crystal  symmetry  case  functional  remark  result
Cl-terminated Ge(100)-(2×1) (one Cl per dimer atom)  -  recoil ejection of Ge from the surface, kick along the outward normal to Ge, 4 Ge-Ge bonds to the surface, 3.28 Å below the highest atom, 1.28 nm² cell at 0 K, one trajectory at 10.42 eV recoil  r²SCAN molecular dynamics  -  pull-back force on Ge at 9.99 fs 4.22 eV/Å; pull-back force on Ge at 21.59 fs 3.98 eV/Å; pull-back force on Ge at 34.85 fs 2.45 eV/Å; pull-back force on Ge at 49.47 fs 2.26 eV/Å; pull-back force on Ge at 65.48 fs 1.00 eV/Å; pull-back force on Ge at 82.36 fs 0.77 eV/Å
Mo  Im-3m  kink in the [-111]-oriented step on the (211) surface, unreconstructed surfaces (15 5 8) (terraces 10.6 Å) and (15 7 10) (terraces 11.6 Å), kinks 8.1 Å apart on each, mean over the two kink types  RPBE on rescaled PBEsol geometries  the same calculation in r2SCAN+rVV10 missed its lab check; not converged with the slab's thickness or the k-mesh  energy cost of forming a single kink 248 meV; estimated mean kink–kink distance for noninteracting thermal kinks at T = 25 °C 2100 nm; estimated mean kink–kink distance for noninteracting thermal kinks at T = 200 °C 59 nm; estimated mean kink–kink distance for noninteracting thermal kinks at T = 400 °C 10 nm
Si2H6* → 2 SiH3* on Si-terminated tetragonal WSi2(112) with 12.9 O/nm² preadsorbed  -  in-plane cell area 1.24 nm²  harmonic transition-state theory on RPBE//rev-vdW-DF2  the surface itself rearranges; may include a further rebuilding of the surface; only an estimate, as no saddle converged; the reactant is unbound in this method, so this means little  lg(k_fwd/s⁻¹) at 200 °C -18.0; lg(k_fwd/s⁻¹) at 300 °C -12.4; lg(k_fwd/s⁻¹) at 400 °C -8.6
single Re atom on freestanding 1T-HfS2 monolayer with one S vacancy in the top S layer  -  -  r²SCAN+rVV10  this method missed its lab check  E_b at the lowest-energy site, relative to the free atom (positive = bound) 4.91 eV; energy of the transition state for crossing the sheet, with the free atom as zero -2.82 eV; energy at the most stable site relative to bulk Re 3.05 eV; transition-state energy for passing through the sheet, relative to bulk Re 5.14 eV; relative energy of the deepest site (zero: adatom on pristine sheet) -1.07 eV; E_TS for penetration vs. adatom on the pristine sheet 1.02 eV
amorphous ternary oxide containing indium and zinc in a mole ratio of 1 to 5  -  Zn atom (bonded to 5 O; 3.83 Å from the defect) at an O vacancy (charge +2; the missing O was bonded to 4 Zn; nearest metals Zn at 2.1 Å, Zn at 2.4 Å, Zn at 2.5 Å, Zn at 3.1 Å and Zn at 3.2 Å)  LAK on r²SCAN geometries  such values missed their lab check; a learned potential made the glass; includes a lasting rearrangement of the glass  zinc-67 quadrupolar coupling C_Q 16.9 MHz
intermediate in the aqueous oxidation of the Ge-H bond of Ge(GeH3)F2-H (a cluster model of germanium) by peracetic acid  -  3 further explicit waters, etchant at 1 mol/L, multistep oxidation; at this point: adduct  ωB97M-V/SMD//B3LYP-D4  -  Ge–H(leaving group) Wiberg bond index 0.89; IAO partial charge of the central Ge 1.11 e; intrinsic atomic orbital (IAO) charge of the departing hydrogen -0.11 e; Wiberg bond order of the new Ge–O bond 0.37
V_N near the interfaces of Si3N4 on polar-terminated Al0.25Ga0.75N  -  interface 1, a-Si3N4 on the metal face of Al0.25Ga0.75N(0001), 5.0 Å into the Si3N4, site coordinated by 3 Si  TASK  one site in one model; one charge is only metastable; the glass itself may hold the carrier; includes a wider rearrangement of the stack; the carrier is trapped on other atoms nearby; the same calculation in HSE06 missed its lab check  +2/+1 trap level above the Al0.25Ga0.75N valence band edge 0.24 eV
amorphous SiO2 of ordinary density, built by bond switching  -  reaction Si-O + HBr → Si-Br + H-O of one molecule with one Si-O bond, mean over 3 typical bonds  rev-vdW-DF2 on r²SCAN+rVV10 geometries  barely checked against measurements; the glass is a bond-switching model; probably about 0.2 eV too low, to judge by coupled cluster on molecules; at some sites the attacked bond doesn't fully break; at some sites a higher saddle may lie on the way  transition-state energy relative to the gas-phase molecule and pristine glass 2.04 eV; E_a (from the molecule's lowest state next to the bond) 1.42 eV
rutile GeO2  P42/mnm  iridium-on-germanium substitution (IrGe), each chemical potential set to the energy per atom of the pure element  r²SCAN with HSE06 band edges  not checked against measurements  formation energy (E_F = E_g/2) 3.29 eV; thermodynamically stable charge state at E_F = E_VBM + E_g/2 0.00 e
PbF2(s)  Fm-3m  etch reaction PbF2(s) + 2 H2(g) → PbH2(g) + 2 HF(g)  RPBE//r²SCAN+rVV10  only r2SCAN+rVV10 has a lab check's verdict  overall ΔE per removed atom 3.49 eV
amorphous phase of In-Ga-Zn-O with 1:4:1 cation stoichiometry  -  O atom (bonded to 2 Ga and 1 Zn; 3.10 Å from the defect) at an O vacancy (charge 0; the missing O was bonded to 3 Ga; nearest metals Ga at 1.5 Å, Ga at 1.6 Å, Ga at 2.6 Å, Ga at 3.5 Å and Zn at 3.5 Å)  r2SCAN  not checked against measurements; a learned potential made the glass; with the core hole its sign may differ  O 1s XPS binding energy shift (initial-state approximation) referenced to the mean of all O sites in the defect-free film -0.69 eV; initial-state O 1s core-level shift (CLS) from the same atom's binding energy in the pristine structure -0.57 eV
ZnTe (F-43m) with Li on 6.25% of the Zn sites (1.1×10²¹ cm⁻³)  -  periodic array of neutral dopants, at the undoped r2SCAN+rVV10 lattice, no spin-orbit coupling  r2SCAN  not checked against measurements  no. of itinerant holes per dopant atom 1
initially clean Cu(111) with 9.1 O atoms added per nm²  -  recoil ejection of CuO from the surface, CuO kicked as a unit along the outward surface normal, shared ligands included, bound by 6 Cu-Cu, 1 Cu-O and 2 O-Cu bonds, Cu 0.75 Å below the topmost atom, 0.66 nm² supercell, T = 0 K, one 11.09 eV recoil trajectory  r²SCAN molecular dynamics  may be off, as the trajectory didn't conserve energy well  normal kinetic energy of CuO at 106.34 fs 1.77 eV; normal kinetic energy of CuO at 128.87 fs 1.61 eV
amorphous gallium zinc oxide (5:1 Ga:Zn) with one O replaced by F  -  O position with first-shell Ga at 1.81, 1.92 Å and Zn at 2.02 Å in the undefected host, E_F at the CB minimum, (1/2)F2 and (1/2)O2 as energy references  HSE06 (relaxed in HSE06)  a learned potential made the glass; not checked against measurements; one site in one model  E^f (q = +1) -0.30 eV
intermediate of the gas-phase ligand exchange Hf(N(CH3)2)4 + AlCl3 → Hf(N(CH3)2)3Cl + Al(N(CH3)2)Cl2  -  on the singlet surface, new bonds made with the old ones still present  ωB97M-V//ωB97X-D3(BJ)  not checked against measurements  enthalpy relative to the separated reactants at 298 K -213.8 kJ mol⁻¹
Si2N2O  Cmc21  nitrogen–nitrogen complex (NO–NO), minimum-energy configuration at every charge state  DD-r²SCAN  not checked against measurements  lowest diagonal component of the elastic dipole tensor in its principal axes, for charge state +2 and a Fermi level at the valence band edge (positive if it swells the crystal) 1.3 eV; middle eigenvalue of the elastic dipole tensor, charge state +2, E_F at the valence band maximum (positive for lattice expansion) 3.4 eV; largest principal value of the elastic dipole tensor in charge state +2 with the Fermi level at the VBM (positive for lattice expansion) 16.6 eV
amorphous In-Zn oxide (In:Zn = 2:1)  -  O atom (neighbours Zn at 2.17 Å (which has 5 O), In at 2.27 Å (5 O), In at 2.28 Å (5 O), In at 2.30 Å (5 O), In at 2.31 Å (6 O); 2.33 Å from the defect) at an O vacancy (charge 0; the missing O was bonded to 3 In; nearest metals In at 1.7 Å, In at 2.3 Å, In at 2.5 Å, In at 3.0 Å and In at 3.2 Å)  LAK ΔSCF on r²SCAN geometries  not checked against measurements; a learned potential made the glass; the structure isn't a minimum in HSE06  O 1s core-level binding energy shift relative to the O average in the defect-free film 0.32 eV
Zr  P63/mmc  calcium diffusion by exchange with a vacancy, replacing zirconium, with a zirconium-site vacancy as its partner  r2SCAN  -  μ(Ca) in the lowest-energy state 0 μB; ΔV_rel (ground state) -2.6 Å³; closest Ca-Zr contact in the lowest-energy structure 3.16 angstrom
an O vacancy with added NH near the interface of Al2O3 on As-terminated In0.5Ga0.5As(001)  -  1.0 Å into the amorphous Al2O3 from interface 1, the upper As-terminated (001) face of In0.5Ga0.5As against Al2O3  r2SCAN  one site in one model; shallow levels aren't counted  charge state stable throughout the band gap of In0.5Ga0.5As 0.00 e
MgCl2(10-14)  -  top Mg atom (originally bonded to 5 Cl) carrying 2 acnac (the surface has 2 Cl fewer; acnac = 4-iminopent-2-en-2-olate), surface area of 1.56 nm² per cell  r²SCAN+rVV10  -  Bader atomic charge of Mg 1.76 e; total Bader charge of the ligands -1.75 e; Δz of the Mg atom (positive outward) 0.55 angstrom; shortest Mg–surface bond length 2.57 angstrom; number of bonds still linking the Mg atom to the surface 3
A-La2O3  -  cobalt-on-lanthanum substitution (CoLa), defect charge -1, electron spin 3/2, point symmetry close to C_3v  DD-PBE0 on HSE06 geometries  -  total spin population on the Co atoms 2.72 electrons; total spin population on the La atoms 0.02 electrons; total spin population on the O atoms 0.26 electrons
α-Al2O3  -  interstitial molybdenum (Mo_{i}), total spin moment of 3 μB in the +3 charge state and 2 μB in the +2 charge state  r2SCAN  the same atoms are lower as another defect; such energies were too low in their lab check  vertical emission energy for recombination of a conduction band electron with the defect in charge state +3 3.63 eV; vertical photoionisation energy for electron release from charge state +2 6.30 eV; photon energy of vertical emission on hole capture at charge +2, if radiative 0.85 eV; E_opt (vertical), hole photoionization to the valence band from charge +3 3.52 eV
Zn  P63/mmc  cleavage fracture on (11-20) planes, cut across the 1.30 Å interlayer gap  r2SCAN  -  unrelaxed separation energy at an opening displacement of 1.05 Å 1.413 J/m2; unrelaxed separation energy at an opening displacement of 1.4 Å 1.792 J/m2; unrelaxed separation energy at an opening displacement of 1.9 Å 2.148 J/m2; unrelaxed separation energy at an opening displacement of 2.6 Å 2.415 J/m2; unrelaxed separation energy at an opening displacement of 3.6 Å 2.574 J/m2; rigid separation energy in the large-separation limit 2.627 J/m2
clean AlAs(001) with a c(4×4)β surface reconstruction  -  reaction GaCl3(g) → GaCl2* + Cl* (dissociative adsorption) at the two atoms of one dimer (bare As and bare As), dimer at the middle position of its block, surface cell of 1.28 nm²  HSE06-D3(BJ)//r²SCAN+rVV10  not checked against measurements  reactant adsorption energy (negative if bound) -1.14 eV; ΔE_rxn (separated reactants → product) -0.95 eV